1. Ge2SnSiO8 (space group P1), (1+1) SL: DFT (PBEsol) orientationally averaged effective hole mass (harmonic average) 3.282 m0
2. In6PNAs4 (space group Pmm2), (1+1) SL: DFT-LDA atomic volume 24.3 Å³/atom
3. Hf3Ta3Ti2 (space group Pmmm), (1+1) SL: DFT (PBE) average nearest-neighbor distance around Hf (CN = 8) 2.950 Å
4. CsCl-type CsBr (space group Pm-3m): DFT (r2SCAN) atomic volume 40.4 Å³/atom